First-principles data

compound; symmetry; system; theory; remark; result
Σ3 (111) symmetric tilt grain boundary about the [1-10] axis in CsCl-type RuAl, with W substituting for Ru; -; 6.49 solute atoms per nm²; LAK + Landauer transport; "the same calculation in r2SCAN missed its lab check on pure metals' clean boundaries; may not be converged"; "solute-induced increase in specific grain boundary resistance 1.67 fΩ m²; AR 3.20 fΩ m²; mean electron reflection probability 81.6 %; G/A (Landauer) 0.2554 ×10¹⁵ S/m²"
antipolar Pbca-ZrO2 with 12.5% of the host cations replaced by yttrium and 3.12% of the oxygen sites left vacant to compensate; -; clamped to the polar phase's (001) plane at -2% biaxial strain, in its own lowest orientation, one quasi-random Zr28Y4O62 cell; HSE06 on r2SCAN+rVV10 geometries; "not checked against measurements; a more distorted form of the stress-free polar phase is lower"; "E_HOMO − E_HOMO(polar Pca2_1 film), anion-aligned -0.16 eV; ΔE_CBM vs polar Pca21 film (anion alignment) 0.08 eV"
a shorted capacitor of wurtzite AlN (0001) between Pt(111) electrodes; -; 8 cation planes thick, fcc Pt strained to fit the film, abrupt single-domain model, with 1/3 N added for each outermost cation at its top interface, polarized away from the top interface; r2SCAN+rVV10; not checked against measurements; average out-of-plane polar off-centering of cations relative to anions in the bulk 0.59 Å
a 6-atom Mg cluster on bare monoclinic HfO2(-111); -; lowest form found, unreacted with the surface; DFT-PBEsol; "the same calculation in r2SCAN+rVV10 missed its lab check; a larger cell may hold a lower, longer shape"; "energy per metal atom referenced to the bulk phase of the metal 0.58 eV; E_b/n relative to isolated gas-phase atoms (positive = bound) 1.14 eV; ΔE of fission into supported clusters of size 4 and 2 0.57 eV; ΔE of fission into supported clusters of size 3 and 3 0.10 eV"
reactant complex of the gas-phase protolysis Mo((CH3)3CN)2Cl2 + CH3OH → Mo((CH3)3CN)2(CH3O)Cl + HCl; -; singlet; PW6B95-D3(BJ)//ωB97X-D3(BJ); not checked against measurements; enthalpy relative to the separated reactants at 298 K -46.5 kJ/mol
the gas-phase protolysis Pt(CH3)2CpCl + HCl → Pt(CH3)CpCl2 + CH4; -; -; transition-state theory with Eckart tunneling on ωB97M-V//ωB97X-D3(BJ); this method missed its lab check on rates; "log₁₀ reaction probability per collision (100 °C, high-pressure limit) -23.1; log₁₀ reaction probability per collision (200 °C, high-pressure limit) -19.1; log₁₀ reaction probability per collision (300 °C, high-pressure limit) -16.4; log₁₀ reaction probability per collision (400 °C, high-pressure limit) -14.6"
Pt(111) (clean surface); -; "O atom (in C3NiO3; bonded to C; O-C 1.16 Å; one of 2 alike) of the adsorbed product of the step Ni(CO)4 → Ni(CO)3* + CO*, coverage 0.94 per nm²"; r2SCAN ΔSCF on r2SCAN+rVV10 geometries; "its lab check passed, but had no case like this; the program warned about the relaxation's electronic state; the product may have lower forms"; O 1s core-level binding energy relative to E_F (calibrated against one experimental peak) 531.40 eV
Pd2Si (dipalladium silicide); P-62m; point defect Au_Si, the lowest of the inequivalent sites, rich limits set by the pure elements or spontaneous vacancies, ignoring other compounds; DFT-r2SCAN; not checked against measurements; "Au impurity formation energy in the Pd-rich limit, referenced to bulk Au -0.28 eV; Au impurity formation energy in the Si-rich limit, referenced to bulk Au 1.80 eV"
Mo(C6H6)2* → Mo(C6H6)* + C6H6* on NH-precovered Mo(110) (9.1 NH/nm²); -; 1.75 nm² cell; RPBE//rev-vdW-DF2; "the layer has a lower arrangement that the search missed; the barrier may be too high, as the path starts above the reactants' lowest state; the saddle has no imaginary mode on a rigid slab; any barrier to entering the layer is left out; DFT didn't follow the whole path"; E_TS − E(gas-phase reactant) 2.13 eV
ZnS (zinc(II) sulfide); P6_3mc; wurtzite structure, in shear on (0001) along [1-100], other stresses relaxed; DFT-r2SCAN; -; "energy increase ΔE relative to the unsheared crystal at 1.4% shear strain 0.3 meV/atom; energy increase ΔE relative to the unsheared crystal at 3.5% shear strain 2.2 meV/atom; energy increase ΔE relative to the unsheared crystal at 7% shear strain 8.8 meV/atom; energy increase ΔE relative to the unsheared crystal at 10.5% shear strain 19.6 meV/atom; energy increase ΔE relative to the unsheared crystal at 14% shear strain 34.4 meV/atom; energy increase ΔE relative to the unsheared crystal at 17.5% shear strain 52.8 meV/atom"
CH3CH(CH3)OH* dissociation to CH3C(CH3)OH* + H* on PF3/Ru(0001) with 2.9 PF3 species/nm²; -; 1.02 nm² cell; optB88-vdW//rev-vdW-DF2; "the same calculation in rev-vdW-DF2 missed its lab check on clean surfaces' barriers; any barrier to entering the layer is left out"; E_TS − E(gas-phase reactant) -0.30 eV
unmodified iridium (111); -; ordered monolayer of the carboxylic acid C12H25NO2 (R-COOH → RCOO* + ½ H2, R = 11-aminoundecyl), 5.24 molecules per nm², 1 per cell; rev-vdW-DF2; "this kind of calculation missed its lab check; such tilts were far too large"; inclination of the molecular tails to the surface normal 28 degrees
the aqueous cleavage of the Si-H bond of Si(OSiH3)2(SiH3)-H (a cluster model of silicon's native oxide) by HF with H3O⁺; -; 3 further explicit waters, etchant at 1 mol/L, its parts already together, associative path; LC-ωPBE-D3(BJ)/SMD//B3LYP-D4; "this method missed its lab check; the change with temperature is unreliable"; base-10 logarithm of the per-bond Eyring rate in s⁻¹ at 80 °C and a pre-associated etchant concentration of 1 mol L⁻¹ -2.2
bare (-111) surface of monoclinic ZrO2; -; "surface Zr atom (bonded to 6 O, and to F of the adsorbate; 1.6 Å below the adsorbate-free surface's top heavy atom; one of 3 alike) beside the adsorbed product of the step WF5* → WF4* + F* (earlier: WF6 dissociates at its bond to F), coverage 0.75 per nm²"; r2SCAN ΔSCF on r2SCAN+rVV10 geometries; "its lab check passed, but had no case like this; the product may have lower forms; less sure for a transition metal in a compound"; "Zr 3d5/2 CLS relative to the substrate component 0.31 eV; Zr 3d5/2 XPS shift due to initial-state effects, measured from the substrate's own peak 0.18 eV; screening component of the substrate-referenced zirconium 3d5/2 binding-energy shift 0.13 eV"
a-In–Ga–Zn–O with cation ratio In:Ga:Zn = 2:3:1; -; "In atom (bonded to 6 O; 2.62 Å from the defect) at interstitial H (charge -1; as a hydroxyl; nearest metals In at 2.6 Å, In at 2.7 Å, In at 2.7 Å, In at 2.8 Å and In at 2.9 Å)"; HSE06 on r2SCAN geometries; "such values missed their lab check, which had only other elements; a learned potential made the glass; it may ionize in a larger cell; metals trap two of the electrons, and in HSE06 such forms are almost never as stable as charge +1; includes a lasting rearrangement of the glass"; ¹¹⁵In NQCC (C_Q) 157 MHz
aqueous conversion of [Cd(H2PO4)2(H2O)4] (octahedral, singlet, ligand bound by 2 phosphoryl O, protonated at phosphoryl O ×4) to [Cd(H2PO4)2(H2O)3] (trigonal bipyramidal, singlet, ligand bound by 2 phosphoryl O, protonated at phosphoryl O ×4); -; "balanced by liquid water; ligand, in any protonation state: phosphate"; PBE0-D3(BJ)/SMD//B3LYP-D4 with no outer waters; not checked against measurements; standard Gibbs free energy change at 25 °C 6.0 kJ/mol
TaN (tantalum(III) nitride); P-6m2; point defect Pt_N, rich limits set by the pure elements or spontaneous vacancies, ignoring other compounds; DFT-r2SCAN; not checked against measurements; "Pt impurity formation energy in the Ta-rich limit, referenced to bulk Pt 7.61 eV; Pt impurity formation energy in the N-rich limit, referenced to bulk Pt 10.27 eV"
amorphous In-Ga-O with In:Ga = 1:1; -; "In atom (bonded to 6 O; 3.64 Å from the defect) at an O vacancy with one H 3.2 Å away (charge -1; as H on metal; the missing O was bonded to 1 In and 2 Ga; the metals nearest to the vacant site are In at 1.7 Å, Ga at 1.7 Å, Ga at 2.2 Å, Ga at 2.6 Å and Ga at 3.5 Å)"; HSE06 on r2SCAN geometries; "such values missed their lab check, which had only other elements; a learned potential made the glass; metals trap two of the electrons, and in HSE06 such forms are almost never as stable as charge +1; includes a lasting rearrangement of the glass"; ¹¹⁵In NQCC (C_Q) 321 MHz
alpha-aluminium oxide; -; point defect Mn_Al, net spin 4 μB at charge 0 and 5 μB at charge -1; DFT-HSE06; "the carrier changes its orbital on the way; such barriers missed their lab check, and real ones can be far lower"; "E_b,n (classical, CC diagram, q = 0 before capture) 0.98 eV; activation barrier for capture of an electron at charge 0, Marcus model 1.02 eV; Marcus barrier for hole capture in charge state -1 0.74 eV"
gaseous GeMe3(OSiH3); -; name: trimethyl(siloxy)germane; binary-encounter-Bethe (BEB) theory on G0W0 levels//ωB97X-D3(BJ); not checked against measurements; position of the maximum in the electron ionisation cross-section 70 eV
a-In–Ga–Zn–O with cation ratio In:Ga:Zn = 10:1:1; -; "O atom (bonded to 2 In and 1 Ga; 3.24 Å from the defect) at an O vacancy (charge +2; the missing O was bonded to 2 In and 1 Zn; nearest metals Zn at 1.9 Å, In at 2.2 Å, In at 2.3 Å, In at 3.2 Å and In at 3.5 Å)"; LAK on r2SCAN geometries; "such values missed their lab check; a learned potential made the glass"; ¹⁷O quadrupole coupling constant (C_Q) 4.54 MHz
Br-covered GaAs(110) at a coverage of 1.5 Br atoms/nm², starting from the clean surface; -; 1.35 nm² cell; r2SCAN+rVV10; -; back-bond scission count per cell 0
reaction 60/13 ZrAl3(s) + [Al(N(CH3)2)3]2(g) → 32/13 Al4C3(s) + 6 AlN(s) + 60/13 ZrC(s) + 18 H2(g); -; -; r2SCAN+rVV10//rev-vdW-DF2; this method missed its lab check, putting depositions too far uphill; "ΔE_el for the reaction -13.19 eV; thermodynamic driving force as ΔG of reaction at 200 °C, each gas at 1 bar -26.04 eV; thermodynamic driving force as ΔG of reaction at 300 °C, each gas at 1 bar -27.84 eV; thermodynamic driving force as ΔG of reaction at 400 °C, each gas at 1 bar -29.70 eV"
bixbyite yttrium(III) oxide; -; (V_O–Zr_Y) defect complex, charge 0, spin 1/2, on the Y site with 6 O at a mean 2.28 Å, about C1 symmetry, nucleus: O with 1 Zr at 2.09 Å and 3 Y at 2.28 to 2.34 Å, 2.09 Å from the atom with the most spin; r2SCAN on HSE06 geometries; in a test radical the isotropic part was over 25% off the all-electron value; "¹⁷O isotropic hyperfine coupling constant -5.60 MHz; uniaxial hyperfine constant b of the oxygen-17 nucleus (A∥ = a + 2b) -3.92 MHz"